First-principles data

* TaNbSe [Imma, No. 74]: r²SCAN+D3(BJ)+SOC (remark: doubtful: it includes the strain energy of another functional's geometry) energy relative to the P4mm order with 54% unlike pairs 0.924 meV/atom